Calculated properties

| Crystal | Theory | Remark | Result |
|---|---|---|---|
| a-Sn₀.₄₄In₀.₃₆W₀.₂O₂.₀₂ | r2SCAN+rVV10 | a learned potential made the glass | ε_∞ 4.19; static dielectric constant 14.3 |
| a-InSnOx (In:Sn = 84:16) | r2SCAN+rVV10 | a learned potential made the glass | constant-volume specific heat (harmonic approximation, 100 K) 0.163 J/g·K; constant-volume specific heat (harmonic approximation, 150 K) 0.237 J/g·K; constant-volume specific heat (harmonic approximation, 200 K) 0.293 J/g·K; constant-volume specific heat (harmonic approximation, 250 K) 0.333 J/g·K; constant-volume specific heat (harmonic approximation, 300 K) 0.362 J/g·K; constant-volume specific heat (harmonic approximation, 400 K) 0.397 J/g·K |
| amorphous As29Ge28Te23Se20 | r2SCAN+rVV10 | a learned potential made the glass | density 4.91 g/cm3 |
| a-Te₀.₄₈Ge₀.₂₈Se₀.₂₄ | r2SCAN+rVV10 | a learned potential made the glass | average BEC of Ge 2.31 e; average BEC of Se -1.56 e; average BEC of Te -0.55 e |
| a-Zr₀.₉₁Y₀.₀₉O₁.₉₆ | r2SCAN | a learned potential made the glass | static dielectric constant 25.690 |
| amorphous Zr61Hf39 oxide | r2SCAN with HSE06's shift | a learned potential made the glass | calculated Tauc-plot optical bandgap 5.180 eV; real part of the refractive index at 633 nm 2.150 |
| amorphous 94.2SiO₂–5.8La₂O₃ (mol%) | r2SCAN+rVV10 | a learned potential made the glass | amorphous limit of thermal conductivity (Cahill–Pohl) at 300 K 0.97 W/(m K); high-temperature amorphous limit of thermal conductivity (Cahill–Pohl) 1.1 W/(m K); longitudinal acoustic velocity 5.31 km s⁻¹; shear-wave velocity V_S 3.18 km s⁻¹ |
| amorphous aluminum silicon yttrium oxynitride (Si/(Al+Si+Y) = 0.3, Y/(Al+Si+Y) = 0.18, N/(N+O) = 0.13) | r2SCAN+rVV10 | a learned potential made the glass | ε_∞ 3.02; static dielectric constant 10.0 |
| amorphous Ga13In8Se79 | r2SCAN+rVV10 | a learned potential made the glass; this method failed its lab check; its conductivities tend to be low | k_AF (T = 600 K) 0.156 W/(m K) |
| a-Hf₀.₃₃Ta₀.₃Al₀.₂₇La₀.₁O₁.₉₆ | r2SCAN+rVV10 | a learned potential made the glass | density 7.399 g/cm3; modulus of elasticity 123.255 GPa; average coordination number of the cations 5.925; average distance between bonded atoms 2.065 Å; E_form -3.396 eV/atom |
| a-Hf₀.₄₇La₀.₂₉Ta₀.₁₅Si₀.₀₉O₁.₉₃ | r2SCAN | a learned potential made the glass | static dielectric constant 18.008 |
| a-Al₀.₅₄La₀.₃₉Ta₀.₀₇O₁.₅₇ | r2SCAN | a learned potential made the glass | static dielectric constant 16.388 |
| amorphous Ga19Se81 | r2SCAN+rVV10 | a learned potential made the glass | density 4.43 g/cm3 |
| amorphous silicon aluminum oxynitride (Al/(Si+Al) = 0.23, N/(N+O) = 0.4) | a learned potential | - | density 2.715 g/cm3; number density n 81.296 atoms/nm³; average coordination number of the cations 4.042 |
| amorphous hafnium silicon oxynitride (Si/(Hf+Si) = 0.05, N/(N+O) = 0.5) | r2SCAN+rVV10 | a learned potential made the glass | constant-volume specific heat (harmonic approximation, 100 K) 0.108 J/g·K; constant-volume specific heat (harmonic approximation, 150 K) 0.157 J/g·K; constant-volume specific heat (harmonic approximation, 200 K) 0.196 J/g·K; constant-volume specific heat (harmonic approximation, 250 K) 0.226 J/g·K; constant-volume specific heat (harmonic approximation, 300 K) 0.248 J/g·K; constant-volume specific heat (harmonic approximation, 400 K) 0.278 J/g·K |
| amorphous silicon aluminum oxynitride (Al/(Si+Al) = 0.22, N/(N+O) = 0.55) | r2SCAN+rVV10 | a learned potential made the glass | constant-volume specific heat (harmonic approximation, 100 K) 0.194 J/g·K; constant-volume specific heat (harmonic approximation, 150 K) 0.351 J/g·K; constant-volume specific heat (harmonic approximation, 200 K) 0.492 J/g·K; constant-volume specific heat (harmonic approximation, 250 K) 0.614 J/g·K; constant-volume specific heat (harmonic approximation, 300 K) 0.716 J/g·K; constant-volume specific heat (harmonic approximation, 400 K) 0.869 J/g·K |
| a-Se₀.₄₃As₀.₂₉Ge₀.₂₈ | r2SCAN+rVV10 | a learned potential made the glass; its conductivities tend to be high | amorphous limit of thermal conductivity (Cahill–Pohl) at 300 K 0.33 W/(m K); high-temperature amorphous limit of thermal conductivity (Cahill–Pohl) 0.33 W/(m K); longitudinal acoustic velocity 2.61 km s⁻¹; shear-wave velocity V_S 1.42 km s⁻¹ |
| a-Si₀.₆₈Ca₀.₂₆Mg₀.₀₆O₁.₆₈ | r2SCAN with HSE06's shift | a learned potential made the glass | calculated Tauc-plot optical bandgap 6.510 eV; real part of the refractive index at 633 nm 1.564 |
| a-Hf₀.₈Y₀.₁₁Ti₀.₀₉O₁.₉₄ | r2SCAN+rVV10 | a learned potential made the glass | average BEC of Hf 4.97 e; average BEC of O -2.49 e; average BEC of Ti 4.73 e; average BEC of Y 3.96 e |
| a-Al₀.₂₁Si₀.₁Te₀.₆₉O₁.₉ | r2SCAN+rVV10 | a learned potential made the glass | constant-volume specific heat (harmonic approximation, 100 K) 0.193 J/g·K; constant-volume specific heat (harmonic approximation, 150 K) 0.274 J/g·K; constant-volume specific heat (harmonic approximation, 200 K) 0.336 J/g·K; constant-volume specific heat (harmonic approximation, 250 K) 0.384 J/g·K; constant-volume specific heat (harmonic approximation, 300 K) 0.420 J/g·K; constant-volume specific heat (harmonic approximation, 400 K) 0.470 J/g·K |
| amorphous silicon aluminum oxynitride (Al/(Si+Al) = 0.34, N/(N+O) = 0.4) | r2SCAN+rVV10 | a learned potential made the glass | density 2.85 g/cm3 |
| a-Si₀.₇₇Y₀.₂₃O₁.₈₉ | r2SCAN+rVV10 | a learned potential made the glass | constant-volume specific heat (harmonic approximation, 500 K) 0.803 J/g·K; constant-volume specific heat (harmonic approximation, 600 K) 0.851 J/g·K |
| a-InGaOx (In:Ga = 74:26) | r2SCAN with HSE06's shift | a learned potential made the glass | real part of the refractive index at 633 nm 2.075 |
| amorphous Al57Hf43 oxynitride with 50% N | r2SCAN+rVV10 | a learned potential made the glass | density 6.621 g/cm3; modulus of elasticity 178.257 GPa; average coordination number of the cations 4.889; average distance between bonded atoms 1.996 Å; E_form -2.417 eV/atom |
| a-Se₀.₅₇As₀.₄₃ | r2SCAN | a learned potential made the glass | static dielectric constant 12.403 |
| Cu-La metallic glass (25 at.% La, balance Cu) | r2SCAN | a learned potential made the glass | Kubo–Greenwood electrical resistivity at 300 K 131 uOhm cm |
| a-Zr₀.₆₅Ta₀.₂₉Hf₀.₀₆O₂.₁₅ | r2SCAN+rVV10 | a learned potential made the glass | amorphous limit of thermal conductivity (Cahill–Pohl) at 300 K 0.96 W/(m K); high-temperature amorphous limit of thermal conductivity (Cahill–Pohl) 1.1 W/(m K); longitudinal acoustic velocity 5.18 km s⁻¹; shear-wave velocity V_S 2.70 km s⁻¹ |
| a-Te₀.₈₉In₀.₁₁ | r2SCAN+rVV10 | a learned potential made the glass | constant-volume specific heat (harmonic approximation, 500 K) 0.196 J/g·K; constant-volume specific heat (harmonic approximation, 600 K) 0.197 J/g·K |
| amorphous silicon aluminum oxynitride (Al/(Si+Al) = 0.31, N/(N+O) = 0.65) | r2SCAN+rVV10 | a learned potential made the glass | constant-volume specific heat (harmonic approximation, 500 K) 0.973 J/g·K; constant-volume specific heat (harmonic approximation, 600 K) 1.04 J/g·K |
| a-Zn₀.₆₂Sn₀.₃₈Ox | r2SCAN | a learned potential made the glass | static dielectric constant 14.808 |
| amorphous Si78C22 at 2.298 g/cm³ | r2SCAN with HSE06's shift | a learned potential made the glass; this method failed a lab check: refractive index | real part of the refractive index at 633 nm 3.748 |
| amorphous TeO2 | r2SCAN+rVV10 | a learned potential made the glass | density 5.56 g/cm3 |